[RS-DDH] Ba2SrZnS4 in Cmmm, no. 65: theoretical smallest valence-to-conduction band gap at the same k-point = 2.535 eV